Computed values

At the DFT-PBEsol level, rubidium-site barium in RbK₄CuO₂Se (P4/mmm) (1 in every 4 substituted) (remark: doubtful) shows a calculated width of the largest electronic gap close to E$_F$ of 0.986 eV.
At the SCAN+rVV10 level, the MgHfNiZn (110) surface (F$\bar{4}$3m, no. 216) (d$_{slab}$ = 11.1 Å) (remark: doubtful: it includes the strain energy of another functional's geometry) shows a surface energy of 1.8 J m⁻².
At the MS-B86bl level, Zr on the Nb site (Zr$_{\mathrm{Nb}}$) in Sc$_2$NbSi$_2$ (P4/mbm, no. 127) (substitution level 1/6) shows a D(E) averaged from about 0.4 eV below to about 0.4 eV above E$_F$ of 0.797 states/eV per atom.
According to DFT-r2SCAN, the ZrIr (001) surface (Cmcm, no. 63) (d$_{slab}$ = 8.6 Å) has a mean nearest-neighbour distance of 2.688 Å, an extent of the slab's atomic coordinates along the surface normal of 6.740 Å and a minimum interatomic distance of 2.645 Å.